Computed values

Calculations on a substitutional gallium impurity at the aluminum site paired with a substitutional zirconium impurity at the aluminum site in sapphire (Al2O3) (charge 0, spin 1/2, about C1 symmetry, nucleus: O with 2 Al at 1.82 to 1.86 Å, 1 Ga at 2.07 Å and 1 Zr at 2.19 Å, 2.19 Å from the atom with the most spin) with hybrid DFT (HSE06) (remark: this charge is never the stable one) yield a net p spin on the atom (in its PAW sphere) of 0.010 electrons.